Calculated properties

At the r²SCAN level, a Zn atom (bonded to 4 O; 2.33 Å from the defect) at interstitial H (charge -1; as a hydroxyl; nearest metals Zn at 2.3 Å, In at 2.4 Å, Zn at 2.4 Å, Zn at 2.5 Å and Zn at 2.8 Å) in InGaZnO₄ with an amorphous structure (remark: such values missed their lab check; a learned potential made the glass; it may ionize in a larger cell; metals trap two of the electrons, and in HSE06 such forms are almost never as stable as charge +1; includes a lasting rearrangement of the glass) shows a ⁶⁷Zn C_Q of 28.3 MHz and a quadrupolar asymmetry of 0.44.
According to r²SCAN, a Zn atom (bonded to 4 O; 2.75 Å from the defect) at interstitial H (charge -1; as a hydroxyl; nearest metals Zn at 2.5 Å, Zn at 2.5 Å, Zn at 2.6 Å, In at 2.6 Å and In at 2.6 Å) in amorphous In-Zn oxide (In:Zn = 1:1) (remark: such values missed their lab check; a learned potential made the glass; metals trap two of the electrons, and in HSE06 such forms are almost never as stable as charge +1) has a ⁶⁷Zn C_Q of 41.5 MHz and a quadrupolar asymmetry of 0.19.
According to HSE06 on r²SCAN geometries, a Zn atom (bonded to 4 O; to 5 O without the defect; 3.30 Å from the defect) at interstitial H (charge -1; as a hydroxyl; nearest metals Zn at 2.4 Å, Zn at 2.5 Å, Zn at 2.6 Å, Zn at 2.6 Å and Zn at 2.7 Å) in amorphous In-Zn-O with In:Zn = 1:3 (remark: such values missed their lab check; a learned potential made the glass; it may ionize in a larger cell; metals trap two of the electrons, and in HSE06 such forms are almost never as stable as charge +1; the sign means little, as η is near 1) has a ⁶⁷Zn C_Q of -11.0 MHz.
According to HSE06 on r²SCAN geometries, a Zn atom (bonded to 4 O at 1.87 to 2.30 Å) in non-crystalline In–Ga–Zn oxide with [In]:[Ga]:[Zn] = 2:1:1 (sample 6, generated by quenching, no defect introduced) (remark: such values missed their lab check; a learned potential made the glass; the sign means little, as η is near 1) has a ⁶⁷Zn C_Q of -39.3 MHz.